First-principles data

| Crystal | Symmetry | Case | Functional | Remark | Result |
|---|---|---|---|---|---|
| the gas-phase dissociative ionization e⁻ + CH2CN → CH2C⁺ + N + 2 e⁻ | - | parent molecule: cyanomethyl radical | CCSD(T)//ωB97X-D3(BJ) | not checked against measurements | thermodynamic threshold (T = 0 K) 17.61 eV |
| gas-phase dissociative ionization e⁻ + Ir(Me-amd) → Ir + Me-amd⁺ (rearranged) + 2 e⁻ | - | Me-amd: N,N'-dimethylacetamidinato | PBE0-D3(BJ)//ωB97X-D3(BJ) | not checked against measurements; includes a large, rough spin-orbit shift | thermodynamic threshold (T = 0 K) 11.12 eV |
| gaseous Ir(allyl)2⁺ | - | singlet, cation of: bis(allyl)iridium | ωB97X-D3(BJ) | - | zero-point vibrational energy (ZPVE) 3.904 eV |
| bare anatase TiO2(101) | - | ordered monolayer of the phosphonic acid C12H11O3P (R-PO(OH)2 → RPO3H* + H*, R = biphenyl-4-yl, H* on a surface anion) | r2SCAN+rVV10 on rev-vdW-DF2 geometries | not checked against measurements; a small difference, which magnifies errors; at one density or more, not every molecule is bonded to the surface; at one density or more, protons moved, so the layer isn't quite the equation's product | energy change per molecule added on taking the packing density from 3.45 to 5.17 per nm² (negative if energy is released) -0.4 eV |
| cleavage of the Si–N bond by aqueous F⁻ in the Si(NH₂)₃-NHCH₃ cluster model of SiCN | - | 3 additional explicit water molecules, 1 M etchant, associative mechanism | DLPNO-CCSD(T)/CBS//B3LYP-D4 plus ωB97M-V/SMD solvation | this method missed its lab check | relative Gibbs energy of the pre-reactive complex (25 °C, separated reactants as zero) 29.4 kJ mol⁻¹; ΔG_TS1 relative to the sum of the isolated reactants (Si–F bond making, T = 25 °C) 80.0 kJ mol⁻¹; Gibbs free energy at 25 °C of adduct intermediate Int1 referenced to the infinitely separated reactants 56.0 kJ mol⁻¹; Gibbs free energy of the second intermediate (adduct) relative to the separated reactants at 25 °C 34.7 kJ mol⁻¹; Gibbs energy ΔG of the Si–N bond-breaking transition state TS3 at 25 °C referenced to infinitely separated reactants 59.7 kJ mol⁻¹; Gibbs free energy of the product complex relative to the separated reactants at 25 °C 4.2 kJ mol⁻¹ |
| bare α-Al2O3(0001) | - | Cl atom (in Cl4Nb; bonded to Nb; one of 2 alike) of reacted NbCl5 (split into Cl4Nb (on Al and O) and Cl (on Al)), coverage 0.73 per nm² | PBEsol ΔSCF on r2SCAN+rVV10 geometries | not checked against measurements; other products may be lower | ΔBE(Cl 2p3/2) relative to the site-averaged value for Cl bonded to Nb in gas-phase NbCl₅ -2.22 eV |
| gas-phase oxidative addition Ir(MeCp) + CH4 → IrH(MeCp)(CH3) | - | - | r2SCAN-D4 on a saddle from the learned potential OrbMol-v2 | not checked against measurements; DFT didn't confirm this saddle; strong spin-orbit coupling is left out | transition-state electronic energy relative to the separated reactants (triplet path, step 1 of 2) 10.3 kJ/mol |
| the reaction RuCl(CO)* → Ru(CO)* + Cl* on Ru(0001) | - | - | rev-vdW-DF2 | this method puts whole depositions too far uphill | reaction energy E_rxn, non-interacting separate adsorbates 0.12 eV |
| gas-phase dissociation BBr3(py) → BBr2(py) + Br | - | py: pyridine | PBE0-D3(BJ)//ωB97X-D3(BJ) | not checked against measurements | bond dissociation energy at 0 K 2.91 eV |
| clean Mo(110) | - | bis(diethylamino)silane adsorbed on a full inhibitor layer of (dimethylamino)trimethylsilane (bound by SiMe3(NMe2) → SiC5H14N* + ½ H2; 2.0 per nm²), surface cell area 1.54 nm², p = 10 Pa | transition-state theory on rev-vdW-DF2//r2SCAN+rVV10 | not checked against measurements; with estimated vibrations | log10 of the equilibrium fractional coverage by the intact molecule at 250 °C, ignoring reactions -10.8 |
| SiF₄ on (2×1) Si₀.₅Ge₀.₅(100) with the dimer dangling bonds saturated by chlorine, one Cl per dimer atom | - | not dissociated, surface concentration 0.82E14 cm-2 | r2SCAN+rVV10 | one random arrangement of the alloy | shortest adsorbate-surface Si(ads)···Cl(surf) contact (non-bonded) 3.52 Å; largest Si-F bond length change upon adsorption 0.002 Å |
| amorphous In-Ga-Zn oxide (In:Ga:Zn = 4:1:1) | - | O atom (neighbours In at 2.05 Å (which has 5 O), In at 2.07 Å (5 O), In at 2.14 Å (4 O); 2.44 Å from the defect) at an O vacancy (charge 0; the missing O was bonded to 4 In; nearest metals In at 1.6 Å, In at 2.0 Å, In at 2.2 Å, In at 2.6 Å and Ga at 3.7 Å), 1 eV broadening, energy scale calibrated to ZnO's measured peak | r2SCAN with a full core hole | such values missed their lab check; a learned potential made the glass; it may ionize in a larger cell | O K-edge absorption onset at a cross section of 0.25 Mb 530.93 eV; O K-edge XAS centroid (528–548 eV) 538.34 eV; X-ray absorption peak energy E_p (O K edge, 1st of 4 peaks) 532.6 eV; photon energy of O K-edge absorption peak 2 of 4 536.0 eV; O K-edge XAS peak energy E_peak (3rd of 4) 539.7 eV; X-ray absorption peak energy E_p (O K edge, 4th of 4 peaks) 542.5 eV |
| amorphous In-Ga-Zn oxide (In:Ga:Zn = 2:1:2) | - | hydroxyl's H at interstitial H (charge -1; with two electrons trapped on metals) | r²SCAN | such values missed their lab check, which had only other elements; a learned potential made the glass; most sites may ionize in a larger cell; some sites aren't minima in HSE06; most sites include a lasting rearrangement of the glass; most sites are probably less stable than at charge +1 | mean abs(C_Q) for ²H over the 3 sites whose O is coordinated to 1 In + 2 Zn 0.240 MHz |
| InGaZnO<sub>4</sub> | P2/m, monoclinic | Tc atom occupying a Ga lattice site, Ga and Zn ordered in rows, charge +3, spin 1/2, about Cs symmetry, nucleus: In with 6 O at 2.11 to 2.37 Å, 3.7 Å from the atom with the most spin, mean of 2 alike | r2SCAN on HSE06 geometries | the isotropic part lacks core polarization | A_iso(¹¹⁵In) 12.4 MHz; axial hyperfine parameter b for indium-115 (with A∥ = a + 2b) 1.20 MHz |
| amorphous oxide with a metal composition of In:Ga:Zn = 2:1:3 | - | In atom (bonded to 6 O; 2.93 Å from the defect) at interstitial H (charge -1; as H on metal; nearest metals In at 1.8 Å, In at 2.5 Å, In at 2.9 Å, In at 3.2 Å and Zn at 3.3 Å) | r²SCAN | not checked against measurements; a learned potential made the glass; usually not the lowest form at this charge; without the cell's charged background, about 0.2 eV higher per unit of positive charge; with the core hole its sign may differ | initial-state ΔBE(In 1s) vs. the In mean in the defect-free film 0.14 eV; In 1s BE shift (initial state only, same atom, defective minus pristine) 0.12 eV |
| polar o-phase of Hf₀.₅Zr₀.₅O₂ (Pca2₁) | - | biaxially strained (+3%) (101) film, one Hf₁₆Zr₁₆O₆₄ special quasi-random supercell, monodomain state, direction 1 the long axis and direction 3 the polar axis, with P measured from fluorite | r2SCAN+rVV10 | not checked against measurements; functionals disagree widely | piezoelectric tensor element e33 -2.29 C/m2 |
| 4H-SiC | - | N–vacancy complex (NC–VSi), most favourable atomic arrangement for each defect charge | DD-r2SCAN | not checked against measurements | lowest principal value of the force dipole tensor at defect charge q = 0 (positive when it dilates the crystal) -3.5 eV; P_2 (q = 0), elastic dipole tensor eigenvalue with P_1 ≤ P_2 ≤ P_3 (positive for expansion) -1.0 eV; P_1 in the 0 charge state (elastic dipole principal values ordered P_1 ≥ P_2 ≥ P_3, positive for dilatation of the crystal) 7.0 eV |
| monoclinic Hf₀.₅Zr₀.₅O₂, space group P21/c, doped with gadolinium (12.5% of cation sites) and containing 3.12% compensating oxygen vacancies | - | epitaxially strained to the (001) plane of the polar phase at +2% biaxial strain, in its own lowest-energy orientation, single Hf₁₄Zr₁₄Gd₄O₆₂ SQS | r2SCAN+rVV10 | - | volumetric mass density 7.864 g/cm^3; effective polar phonon frequency 333 1/cm |
| tetragonal O2 Ru1 | P4₂/mnm | H hopping between interstitial positions, H in 1-fold O coordination at the rate-determining saddle point for three-dimensional diffusion | r²SCAN | run without spin, though r2SCAN would give the crystal moments; rough, from a coarse k-mesh | V_rel 4.2 Å3 |
| amorphous oxide of In and Ga in the atomic ratio 3:1 | - | O atom (bonded to 4 In; 2.70 Å from the defect) at an O vacancy holding two H (charge +2; as one H on metal and a hydroxyl; the missing O was bonded to 1 In and 2 Ga; nearest metals In at 1.8 Å, Ga at 1.8 Å, Ga at 2.7 Å, Ga at 2.9 Å and Ga at 3.5 Å) | r²SCAN | such values missed their lab check; a learned potential made the glass | C_Q(¹⁷O) 1.46 MHz; asymmetry parameter of the nuclear quadrupole interaction 0.59 |
| Ti-site W in amorphous Ti₄₂Si₈N₅₀ | - | arithmetic mean over sites | PBEsol on r2SCAN geometries | not checked against measurements; a learned potential made the glass; other atoms move most in some hops; sites were chosen for an easy hop of the host's atom | relative activation energy for vacancy hopping vs Ti (barrier difference less binding) 0.60 eV |
| the reaction 11 Al(CH3CH(CH2)CH3)3(g) + 2 Rh(C2H4)2Cp(g) → Rh2Al9(s) + 2 AlCp(g) + 33 CH3C(CH2)CH3(g) + 4 C2H4(g) + 33/2 H2(g) | - | - | RPBE//rev-vdW-DF2 | this method missed its lab check, putting depositions too far uphill | E_elec(products) − E_elec(reactants) 11.18 eV; Gibbs free energy change at 200 °C for gaseous reactants and products each at 1 bar -23.68 eV; Gibbs free energy change at 300 °C for gaseous reactants and products each at 1 bar -29.89 eV; Gibbs free energy change at 400 °C for gaseous reactants and products each at 1 bar -36.12 eV |
| third transition state in the aqueous cleavage of the Ge-Si bond of Ge(OSiH3)3-SiH3 (a cluster model of SiGe under its native oxide) by OH⁻ | - | 3 further explicit waters, etchant at 1 mol/L, associative path; at this point: H transfer | B3LYP-D4/C-PCM | - | Ge–Si(leaving group) distance 3.963 Å; absolute value of the imaginary frequency 720 1/cm |
| gaseous AsH(OH)⁻ | - | singlet, anion of: hydrido(hydroxo)arsenic | ωB97X-D3(BJ) | - | Hirshfeld charge on As -0.57 e; Hirshfeld atomic charge of the terminal H on the As centre -0.12 e; Hirshfeld charge on the hydroxyl group -0.31 e |